We ran DD-r2SCAN + one-dimensional multiphonon theory with HSE06 coupling on a Hg substitutional on Ti (HgTi) in tetragonal strontium titanate in I4/mcm, #140 (total spin moment of 1 μB in the -1 charge state and 0 μB in the -2 charge state) (remark: one charge is never the lowest (negative U); the carrier changes its orbital on the way; depends on the cell's size; may include a distortion of the host itself; such values missed their lab check badly, and real capture can be far faster) and found that its direct multiphonon capture cross-section at 300 K (electron capture at charge -1) is 1.5e-20 cm².

When a single Co adatom on Mo(110) with Mn in a quarter of its top layer is calculated with RPBE (remark: not checked against measurements; the added element's arrangement is assumed), the hopping diffusion barrier in the easiest direction is 0.473 eV.

We ran DFT (LDA) on scandium-doped Hf₀.₂₅Zr₀.₇₅O₂, monoclinic P21/c polymorph, 12.5% cation-site substitution, 3.12% of O sites vacant as compensation (fully relaxed Zr₂₁Hf₇Sc₄O₆₂ supercell, one special quasi-random structure) (remark: not checked against measurements) and found that its energy relative to the polar Pca21 phase is -32.4 meV per formula unit.

When an added N atom (bonded to 3 Hf at 2.03 to 2.09 Å; 4.5 Å into the monoclinic HfO2(010) from the electrode's outer plane) at N on O's site (4.5 Å into the monoclinic HfO2(010) from the electrode's outer plane) in a stack of monoclinic HfO2(010) between Mo(110) electrodes with 5.6 more O per nm² is calculated with DFT-r2SCAN (remark: one small model of the interface), the Bader charge of N (ground state) is -1.68 e and the gain of electrons on the atom with a core hole (in the bands within about 1 eV of the Fermi level) is 0.00.

When the recoil ejection of O from the surface of Ru(0001), with a quarter layer of O in hcp hollows (2×2) (T = 0 K, cell area A = 1.01 nm², outward recoil ⊥ surface, outermost O bound to 3 substrate Ru atoms) is calculated with RPBE on r2SCAN geometries (remark: the same calculation in r2SCAN missed its lab check on differences between elements' cohesive energies), the frozen-atom removal energy (to take neutral O far away with every atom frozen) is 5.53 eV.

When Sn/Ag(100), single adatom at a close-packed step is calculated with RPBE (remark: the same calculation in r2SCAN+rVV10 missed its lab check on barriers), the hopping barrier on the upper terrace is 0.561 eV, the hopping barrier along the step's foot is 0.288 eV, the barrier for descending the step by a hop, from its upper edge is 0.837 eV, the Ehrlich-Schwoebel barrier by a hop (descent saddle less terrace saddle) is 0.303 eV, the barrier for descending the step by exchange, from its upper edge is 0.258 eV and the Ehrlich-Schwoebel barrier by exchange (descent saddle less terrace saddle) is -0.275 eV.

When a Zn atom (with a share of the trapped electrons; neighbours O at 1.98 and 2.07 Å; H at 1.69 Å; nearest metal Ga at 2.58 Å; 1.67 Å from the defect) at an O vacancy with one H 2.9 Å away (charge -1; as H on metal; the missing O was bonded to 1 Ga and 3 Zn; the metals nearest to the vacant site are Zn at 1.7 Å, Ga at 1.7 Å, Zn at 1.7 Å, Zn at 2.6 Å and Zn at 2.9 Å) in amorphous InGaZnO_x (In/Ga/Zn molar ratio 1/3/6) is calculated with LAK ΔSCF on r2SCAN geometries (remark: not checked against measurements; a learned potential made the glass; metals trap two of the electrons, and in HSE06 such forms are almost never as stable as charge +1; without the cell's charged background, about 0.2 eV higher per unit of positive charge), the core-level Zn 2p binding-energy shift (relative to its element's mean in the defect-free film) is 0.17 eV.

We ran r2SCAN ΔSCF on a Ti atom (bonded to 1 C at 2.09 Å and 5 N at 2.10 to 2.17 Å; bonded to the added C; 2.3 Å into the electrode from the electrode's outer plane that the polarization points towards) at C on N's site (1.1 Å into the electrode from the electrode's outer plane that the polarization points towards) in a stack of TiN(111)–orthorhombic Hf₀.₅Zr₀.₅O₂–TiN(111) sandwich structure with its oxygen content raised by 5.6 atoms/nm² (remark: atoms' shifts narrowly missed their lab check; one small model of the interface; the oxide has a head-to-head domain wall) and found that its core-level Ti 2p3/2 binding energy (from the Fermi level, calibrated to one measured line) is 455.08 eV and its core-level Ti 2p binding-energy shift (relative to the mean line inside the electrode without the defect) is -0.07 eV.